{"formula": "Ca2Rh3As", "sg": "R-3m", "xc": "r2SCAN", "DOS near EF (about ±0.4 eV) [states/eV per atom]": 0.501}
{"formula": "Bi2Sc2Sr2S", "sg": "I4/mmm, #139", "case": "neutral Sc vacancy defect, 35-atom supercell", "xc": "HSE06", "DOS near EF (about ±0.4 eV) [states/eV per atom]": 0.649}
{"formula": "Cd2Zn4Ba5", "sg": "Amm2, #38", "xc": "PBEsol", "E_f [eV per atom]": -0.19}
{"formula": "CaPtH4", "sg": "Immm", "case": "(110) surface, 12.0 Å film", "xc": "HISS", "remark": "doubtful: it includes the strain energy of another functional's geometry", "γ_surf [J m⁻²]": 0.33}
{"formula": "Sr3RhIn3Sn2", "sg": "P-62m", "xc": "r2SCAN+SOC", "computed band gap Eg [eV]": 0.00}
{"formula": "Ga2RhSc3", "sg": "P4/mmm, #123", "case": "neutral Sc-on-Rh antisite defect, supercell size: 24 atoms, reference: pure elements", "xc": "PBEsol", "formation energy E_f [eV]": 2.86}
{"formula": "Ti2TaAlC2", "sg": "P-3m1", "case": "Cd substituting for Al, 25% Cd", "xc": "HSE06", "DOS near EF (about ±0.4 eV) [states/eV per atom]": 0.301}
{"formula": "Ga10AgLa2", "sg": "C2/m, #12", "case": "Zn-for-Ga substitution (site 1 of 4), 1 out of 40", "xc": "r2SCAN+D3(BJ)-ATM", "DOS near EF (about ±0.4 eV) [states/eV per atom]": 0.267}
{"formula": "AlZn7", "sg": "C2/m, #12", "xc": "HSEsol", "DOS near EF (about ±0.4 eV) [states/eV per atom]": 0.287}
{"formula": "CuSr2O2Br", "sg": "R-3m, #166", "xc": "r2SCAN", "computed largest energy gap near the Fermi level [eV]": 2.849, "computed gap between the highest occupied and lowest unoccupied levels [eV]": 2.849}
{"formula": "Cu4Ti(1 0 0)", "sg": "I4/m, #87", "case": "film thickness 11.6 Å", "xc": "PBEsol", "γ_surf [J m⁻²]": 2.37}
{"formula": "BiCd2AcO6", "sg": "R3, #146", "case": "Ag-for-Cd substitution (site 2 of 2), 1 out of 6", "xc": "r2SCAN", "a [angstrom]": 5.845, "lattice constant c [angstrom]": 15.41, "average bond length at the dopant site (6 nearest neighbors) [angstrom]": 2.336, "atomic volume change ΔΩ/Ω0 [%]": -0.283}
{"formula": "Ru2YbGe2", "sg": "I4/mmm, #139", "case": "Ag-for-Ru substitution, 1 out of 10", "xc": "LDA", "DOS near EF (about ±0.4 eV) [states/eV per atom]": 0.534}
{"formula": "Ti6Al2N", "sg": "P-3m1", "case": "Ga substituting for Al, 1 in 6", "xc": "r2SCAN", "DOS near EF (about ±0.4 eV) [states/eV per atom]": 0.903}
{"formula": "Au3Lu3Sb4", "sg": "I-43d, #220", "case": "Hf-for-Lu substitution, 1 out of 12", "xc": "r2SCAN+SOC", "remark": "doubtful: it includes the strain energy of another functional's geometry", "substitution energy [eV]": 2.05}
{"formula": "Sn3Y4Si5", "sg": "C2, #5", "xc": "HSE06", "DOS near EF (about ±0.4 eV) [states/eV per atom]": 0.341}
{"formula": "HfSnSe3", "sg": "P21/m, #11", "case": "atomically thin sheet, 1 monolayer", "xc": "r2SCAN", "computed band gap Eg [eV]": 0.42}
{"formula": "Ca3SeC3", "sg": "P-6m2, #187", "xc": "LDA", "remark": "doubtful: it includes the strain energy of another functional's geometry", "E_f [eV per atom]": -0.56}
{"formula": "SnAg2Au", "sg": "P4/mmm, #123", "case": "Mg-for-Ag substitution, 1 out of 16", "xc": "PBEsol", "DOS near EF (about ±0.4 eV) [states/eV per atom]": 0.303}
{"formula": "IrN2(0 0 1)", "sg": "P21/c, #14", "case": "film thickness 4.6 Å", "xc": "SCAN", "remark": "doubtful", "vacuum work function [eV]": 4.29}
{"formula": "SnPtMg2", "sg": "P63/mmc, #194", "xc": "HSE06", "DOS near EF (about ±0.2 eV) [states/eV per atom]": 0.159}
{"formula": "Al3CoSc4", "sg": "P4/mmm, #123", "case": "Ir-for-Co substitution, 1 out of 4", "xc": "PBEsol+SOC", "DOS near EF (about ±0.4 eV) [states/eV per atom]": 0.510, "net spin magnetization integrated over the cell [μB]": 2.353, "maximum site-projected spin moment [μB]": 1.023, "maximum magnitude of the site-projected orbital moment [μB]": 0.048}
{"formula": "In2Ni4Sr(1 0 1)", "sg": "I4/mcm, #140", "case": "film thickness 8.3 Å", "xc": "PBEsol", "vacuum work function [eV]": 3.59}
{"formula": "SrCaPdNiAs4", "sg": "P1", "xc": "MACE-MPA-0 (machine-learned potential)", "volume per atom [Å3/atom]": 20.7}
{"formula": "K2RbBr3", "sg": "P1, #1", "xc": "LDA", "enthalpy of mixing ΔH_mix from the R3m end members RbBr and KBr [meV atom⁻¹]": 4.846}
{"formula": "BiSb3Se4Te2", "sg": "P1, #1", "case": "P-for-Sb substitution (site 2 of 3), 1 out of 9", "xc": "r2SCAN+D3(BJ)", "a [angstrom]": 4.109, "cell length b [angstrom]": 7.169, "lattice constant c [angstrom]": 10.27, "average bond length at the dopant site (3 nearest neighbors) [angstrom]": 2.339, "atomic volume change ΔΩ/Ω0 [%]": -0.630}
{"formula": "Sn7Fe3", "sg": "Im-3m, #229", "case": "neutral interstitial C atom, supercell of 40 atoms, under tin-rich conditions", "xc": "SCAN+rVV10", "remark": "doubtful: it includes the strain energy of another functional's geometry", "formation energy E_f [eV]": 2.45}
{"formula": "BaSr2Cu", "sg": "R3m", "case": "La substituting for Sr (site 2 of 2), 1 in 14", "xc": "HSEsol", "DOS near EF (about ±0.4 eV) [states/eV per atom]": 0.896}
{"formula": "SnLa2SrO6", "sg": "P21/c, #14", "case": "In-for-Sn substitution, 1 out of 4", "xc": "MACE-MPA-0 (machine-learned potential)", "substitution energy [eV]": 0.47}
{"formula": "CaGe3", "sg": "I4/mmm, #139", "xc": "r2SCAN", "volume per atom [Å3/atom]": 20.7}
{"formula": "Ba2OHI(1 0 0)", "sg": "C2/m, #12", "case": "film thickness 12.2 Å", "xc": "r2SCAN", "computed lowest direct bandgap [eV]": 3.771}
{"formula": "Li2BrI(0 1 0)", "sg": "Cm, #8", "case": "film thickness 4.3 Å", "xc": "LDA", "electron affinity [eV]": 1.86}